Crystal, Space group, System, Functional, Remark, Result, measured
Cd2AlBiO6, No. 146, "In substitutional on Cd (In_Cd) (site 2 of 2), 1 out of 8", LDA, -, theoretical widest DOS gap near the Fermi level E_F 1.607 eV; theoretical electronic gap between occupied and empty levels 0.000 eV, -
BiSbSeTe2, -, "Sn substituting for Sb in a sheet, 1 in 7", HSE06, doubtful, theoretical widest DOS gap near the Fermi level E_F 0.444 eV; theoretical electronic gap between occupied and empty levels 0.444 eV, -
magnesium orthovanadate, No. 64, "Au substitutional on vanadium (Au_V), 1 out of 4", OFR2, "doubtful: the moment doesn't fit the electron count, so bands are partly filled on this k-mesh", theoretical widest DOS gap near the Fermi level E_F 1.565 eV; theoretical electronic gap between occupied and empty levels 0.000 eV, "undoped Mg3V2O8 (Cmce): optical gap 3.85 eV (fundamental absorption boundary, optical absorption)"
LaCuO3, P21/c, "neutral Cu vacancy, 40-atom cell", PBEsol, doubtful, theoretical widest DOS gap near the Fermi level E_F 0.415 eV, -
orthorhombic vanadia, No. 59, -, DD-PBE0, -, theoretical widest DOS gap near the Fermi level E_F 3.247 eV; theoretical electronic gap between occupied and empty levels 3.247 eV, "optical gap 2.2 eV (orthorhombic, single crystal, optical absorption edge)"
MgZn2S3, No. 36, "neutral Zn vacancy (V_Zn), 48-atom supercell", HSE06, -, theoretical widest DOS gap near the Fermi level E_F 3.270 eV; theoretical electronic gap between occupied and empty levels 0.000 eV; total magnetization of the cell 2 Bohr magnetons; largest on-site spin moment 0.337 Bohr magnetons, -
ilmenite NiTiO3, -, "K substitutional on Ti, on 1 of 8 sublattice sites", HSE06, not the ground state; doubtful, theoretical widest DOS gap near the Fermi level E_F 1.917 eV, -
GaAl5P5As, No. 156, "Si substitutional on Al (Si_Al) (site 4 of 5), 1 out of 20", HSE06, -, theoretical widest DOS gap near the Fermi level E_F 1.625 eV; theoretical electronic gap between occupied and empty levels 0.000 eV, -
Ag4CdGe2S7, No. 9, "B substitutional on Ge (B_Ge) (site 2 of 2), 1 out of 4", HSE06, -, theoretical widest DOS gap near the Fermi level E_F 1.993 eV; theoretical electronic gap between occupied and empty levels 0.000 eV, -
In6P2As3Sb, No. 25, -, HSE06, -, theoretical widest DOS gap near the Fermi level E_F 0.314 eV; theoretical electronic gap between occupied and empty levels 0.314 eV, -
ordered Mg0.25Cd0.75Se0.5Te0.5, No. 156, -, HSEsol, -, theoretical widest DOS gap near the Fermi level E_F 1.117 eV; theoretical electronic gap between occupied and empty levels 1.117 eV, -
YTl2BiS4, No. 10, "Pb substitutional on Bi (Pb_Bi), 1 out of 4", PBEsol, -, theoretical widest DOS gap near the Fermi level E_F 0.625 eV; theoretical electronic gap between occupied and empty levels 0.000 eV, -